{"compound": "Pt", "space_group": "Fm-3m", "system": "Cl_i diffusion, at the top of the highest barrier on the 3D diffusion pathway, 6 Pt neighboring Cl", "method": "r2SCAN", "remark": "run without spin, though r2SCAN would give the crystal moments; rough, from a coarse k-mesh", "relaxation volume [Å3]": 26.3}
{"compound": "4H-CSi", "system": "H in an interstitial position, at the energy minimum of the migration path", "method": "PBEsol", "remark": "a rival form or path lies close; not checked against measurements", "V_rel (q = +1, EF = VBM) [Å3]": 2.0, "relaxation volume at charge +1, Fermi level at the bottom of the conduction band [Å3]": 2.2}
{"compound": "Si-I", "system": "Sc on a lattice site, energetically preferred configuration in each charge state", "method": "DD-r2SCAN", "defect relaxation volume for q = 0 [Å3]": 12.9, "dE_f/dε for biaxial strain in the (001) plane, tension positive, q = 0 [meV/%]": -101, "lowest slope of formation energy vs. tensile strain among defect orientations, uniaxial stress along [110], charge 0 [meV/%]": -52, "strain derivative of the defect formation energy for uniaxial stress along [110] (tensile strain positive), charge state 0, maximum over defect orientations [meV/%]": -43}
{"compound": "m-O2Zr", "system": "Zr monovacancy complexed with a substitutional Cl impurity at the O site, energetically preferred configuration in each charge state", "method": "DD-r2SCAN", "remark": "not checked against measurements", "V_rel (q = -1, EF = VBM) [Å3]": 1.0, "relaxation volume at charge -1, Fermi level at the bottom of the conduction band [Å3]": 0.7, "dΔE_f/dε for (001) in-plane biaxial strain (positive in tension), q = -1, εF = 0 at the VBM [meV/%]": -98, "rate of change of formation energy with axial tensile strain, stress applied along [100] only, charge -1, electron chemical potential at the valence band maximum [meV/%]": -8}
{"compound": "bixbyite In2O3", "space_group": "Ia-3", "system": "As in an interstitial position, at the energy minimum of the migration path", "method": "HSE06", "remark": "a rival form or path lies close; not checked against measurements", "V_rel (q = +3, EF = VBM) [Å3]": 19.6, "relaxation volume at charge +3, Fermi level at the bottom of the conduction band [Å3]": 37.4}
{"compound": "Al3Ni2", "space_group": "P-3m1", "system": "substitutional Si impurity at the Al site, Al 1a site", "method": "r2SCAN", "defect relaxation volume (180-site supercell) [Å3]": -3.1, "nearest defect atom–Ni distance [Å]": 2.35, "Bader net charge of the silicon atom forming the defect [e]": 0.14}
{"compound": "CuAu-I ordered InGaAs2", "space_group": "P-4m2", "system": "O on As's site, an ordered alloy, in its lowest form at each charge", "method": "HSE06", "remark": "not checked against measurements", "V_rel (q = +1, EF = VBM) [Å3]": -11.5, "relaxation volume at charge +1, Fermi level at the bottom of the conduction band [Å3]": 5.1, "dΔE_f/dε for (001) in-plane biaxial strain (positive in tension), q = +1, εF = 0 at the VBM [meV/%]": -10, "formation energy change per unit tensile strain under uniaxial stress along [100] (tetragonal axes), lowest value over orientations, q = +1, EF at the valence band maximum [meV/%]": -51, "maximum strain derivative of the defect formation energy over orientations, uniaxial tension along [100] of the tetragonal cell, charge state +1, Fermi level at the VBM [meV/%]": 41}
{"compound": "wurtzite AlN", "space_group": "P63mc", "system": "substitutional K impurity at the Al site, energetically preferred configuration in each charge state", "method": "HSE06", "remark": "not checked against measurements", "V_rel (q = -1, EF = VBM) [Å3]": 16.0, "relaxation volume at charge -1, Fermi level at the bottom of the conduction band [Å3]": 9.1, "dΔE_f/dε for (001) in-plane biaxial strain (positive in tension), q = -1, εF = 0 at the VBM [meV/%]": -447, "minimum ∂E_form/∂ε over orientations, uniaxial tension along [100] with lateral relaxation, charge state -1, Fermi level at Ev [meV/%]": -164, "max ∂E_form/∂ε for [100] uniaxial stress, tension positive, maximum taken over orientations, charge state q = -1, εF = VBM [meV/%]": -148}
{"compound": "B1 MgO", "system": "substitutional Sc impurity at the Mg site, energetically preferred configuration in each charge state", "method": "HSE06", "remark": "not checked against measurements", "V_rel (q = +1, EF = VBM) [Å3]": 4.4, "relaxation volume at charge +1, Fermi level at the bottom of the conduction band [Å3]": 14.8, "dΔE_f/dε for (001) in-plane biaxial strain (positive in tension), q = +1, εF = 0 at the VBM [meV/%]": -63, "rate of change of formation energy with axial tensile strain, stress applied along [110] only, charge +1, electron chemical potential at the valence band maximum [meV/%]": -30}
{"compound": "alpha-Al2O3", "system": "S in an interstitial position, at the energy minimum of the migration path", "method": "PBEsol", "remark": "a rival form or path lies close; not checked against measurements", "V_rel (q = +2, EF = VBM) [Å3]": 19.8, "relaxation volume at charge +2, Fermi level at the bottom of the conduction band [Å3]": 36.2}
{"compound": "Ag", "space_group": "Fm-3m", "system": "In on Ag's site at the intrinsic stacking fault on (111)", "method": "r2SCAN (VASP)", "relaxation volume far from the fault [Å3]": 4.2}
{"compound": "Al3Pd2", "space_group": "P-3m1", "system": "Pd-on-Al antisite, Al(2d) site", "method": "r2SCAN", "defect relaxation volume (180-site supercell) [Å3]": 1.5, "nearest defect atom–Al distance [Å]": 2.65, "Δr(Pd), displacement of the defect atom from the site centre [Å]": 0.07, "Bader net charge of the palladium atom forming the defect [e]": -0.89}
{"compound": "hexagonal La2O3", "system": "La monovacancy complexed with a substitutional Y impurity at the La site, at the energy minimum of the migration path", "method": "HSE06", "remark": "a rival form or path lies close; not checked against measurements", "V_rel (q = -3, EF = VBM) [Å3]": 5.4, "relaxation volume at charge -3, Fermi level at the bottom of the conduction band [Å3]": 2.9}
{"compound": "Si2Zr", "space_group": "Cmcm", "system": "substitutional Ni impurity at the Si site, Si site, Wyckoff 4c, nearest neighbor Si, dNN = 2.60 Å", "method": "r2SCAN", "defect relaxation volume (216-site supercell) [Å3]": -3.3, "nearest defect atom–Si distance [Å]": 2.44, "Bader net charge of the nickel atom forming the defect [e]": -0.51}
{"compound": "zinc-blende SeZn", "space_group": "F-43m", "system": "H in an interstitial position, energetically preferred configuration in each charge state", "method": "r2SCAN", "remark": "not checked against measurements", "V_rel (q = -1, EF = VBM) [Å3]": 3.7, "relaxation volume at charge -1, Fermi level at the bottom of the conduction band [Å3]": -6.8, "(dE_f/dε_∥)_min over orientations, (001) biaxial strain, tension positive, q = -1, EF = E_VBM [meV/%]": -16, "maximum dE_f/dε over defect orientations for biaxial tensile strain in the (001) plane, q = -1, EF at the VBM [meV/%]": -6, "minimum ∂E_form/∂ε over orientations, uniaxial tension along [110] with lateral relaxation, charge state -1, Fermi level at Ev [meV/%]": -16, "max ∂E_form/∂ε for [110] uniaxial stress, tension positive, maximum taken over orientations, charge state q = -1, εF = VBM [meV/%]": 11}
{"compound": "W", "space_group": "Pm-3n", "system": "O_i diffusion, at the top of the highest barrier on the 3D diffusion pathway, 5 W neighboring O", "method": "r2SCAN", "remark": "rough, from a coarse k-mesh", "relaxation volume [Å3]": 8.5}
{"compound": "face-centered cubic Au", "system": "Y on a lattice site", "method": "r2SCAN", "remark": "the same calculation in PBEsol missed its lab check", "relaxation volume [Å3]": 8.4, "strain derivative of the formation energy under tensile biaxial strain in the (111) plane [meV/%]": -44, "formation energy change per unit tensile strain under [100] uniaxial stress [meV/%]": -5}
{"compound": "α-quartz GeO2", "system": "H in an interstitial position complexed with a Ge monovacancy, energetically preferred configuration in each charge state", "method": "HSE06", "remark": "not checked against measurements", "V_rel (q = -1, EF = VBM) [Å3]": -12.9, "relaxation volume at charge -1, Fermi level at the bottom of the conduction band [Å3]": -21.8, "dΔE_f/dε for (001) in-plane biaxial strain (positive in tension), q = -1, εF = 0 at the VBM [meV/%]": 95, "minimum ∂E_form/∂ε over orientations, uniaxial tension along [100] with lateral relaxation, charge state -1, Fermi level at Ev [meV/%]": -22, "max ∂E_form/∂ε for [100] uniaxial stress, tension positive, maximum taken over orientations, charge state q = -1, εF = VBM [meV/%]": 117}
{"compound": "Ni2Si", "space_group": "Pnma", "system": "substitutional Cu impurity at the Ni site, Ni 4c site with nearest-neighbor Si at 2.32 Å", "method": "r2SCAN", "defect relaxation volume (192-site supercell) [Å3]": 1.7, "nearest defect atom–Si distance [Å]": 2.39, "Δr(Cu), displacement of the defect atom from the site centre [Å]": 0.07, "Bader net charge of the copper atom forming the defect [e]": 0.03}
{"compound": "zinc-blende AlAs", "system": "As monovacancy complexed with a substitutional C impurity at the As site, energetically preferred configuration in each charge state", "method": "r2SCAN", "remark": "not checked against measurements", "defect relaxation volume for q = 0 [Å3]": -39.7, "biaxial strain coefficient of the defect formation energy ((001) plane, tensile positive), lowest value over all orientations, charge state 0 [meV/%]": 157, "upper bound over defect orientations of the formation energy change per unit tensile biaxial strain in the (001) plane, defect charge 0 [meV/%]": 217, "lowest slope of formation energy vs. tensile strain among defect orientations, uniaxial stress along [110], charge 0 [meV/%]": 37, "strain derivative of the defect formation energy for uniaxial stress along [110] (tensile strain positive), charge state 0, maximum over defect orientations [meV/%]": 133}
{"compound": "β-Ga2O3", "space_group": "C2/m", "system": "Al in an interstitial position, at the energy minimum of the migration path", "method": "r2SCAN", "remark": "a rival form or path lies close; not checked against measurements", "V_rel (q = +3, EF = VBM) [Å3]": 12.1, "relaxation volume at charge +3, Fermi level at the bottom of the conduction band [Å3]": 33.8}
{"compound": "anatase O2Ti", "system": "Ga in an interstitial position, at the energy minimum of the migration path", "method": "r2SCAN", "remark": "not checked against measurements", "V_rel (q = +3, EF = VBM) [Å3]": 11.8, "relaxation volume at charge +3, Fermi level at the bottom of the conduction band [Å3]": 10.1}
{"compound": "GaInO4Zn", "space_group": "P2/m", "system": "O self-interstitial complexed with the O self-interstitial, ordered cations, ground-state configuration in each charge state", "method": "r2SCAN", "remark": "the pair may not be bound; not checked against measurements", "V_rel (q = +2, EF = VBM) [Å3]": 25.8, "relaxation volume at charge +2, Fermi level at the bottom of the conduction band [Å3]": 32.1, "dΔE_f/dε for (001) in-plane biaxial strain (positive in tension), q = +2, εF = 0 at the VBM [meV/%]": -150, "rate of change of formation energy with axial tensile strain, stress applied along [100] only, charge +2, electron chemical potential at the valence band maximum [meV/%]": -20}
{"compound": "AlHf", "space_group": "Cmcm", "system": "Al monovacancy", "method": "r2SCAN", "defect relaxation volume (192-site supercell) [Å3]": -3.9, "minimum distance between the vacant lattice site and Al [Å]": 2.55}